Calculated properties

Q: What does r2SCAN+rVV10 give for Be₄O(SO₄)₃ (F-43c)?
A: The computed Eg (direct) is 7.80 eV.

Q: What does DFT-HSE06 give for KPbLaCl₆ (P-6)?
A: The computed Eg (direct) is 5.24 eV.

Task: estimate the DFT-HSE06 result for K₂BeF₄ (Pnma).
Answer: computed Eg (direct) 9.63 eV

Q: What does DFT-HSE06 give for GeOs₂AsS₂ (Cm)?
A: The computed Eg (direct) is 1.32 eV.

Task: estimate the DFT-HSE06 result for half-Heusler ScAuSn (F-43m).
Answer: computed Eg (direct) 1.68 eV

Q: What does DFT-HSE06 give for Ba₃NbSb₃O (Pnma)?
A: The computed Eg (direct) is 1.26 eV.

Q: What does DFT-HSE06 give for CuGaGe₂P₄ (I-42m)?
A: The computed Eg (direct) is 0.95 eV.

Q: What does DFT-HSE06 give for half-Heusler LiCdP?
A: The computed Eg (direct) is 1.41 eV, the volumetric mass density is 4.42 g/cc and the formation energy ΔEcp relative to the most competing phases is -94 meV/atom.
As measured, it has a band gap of 1.3 eV (half-Heusler).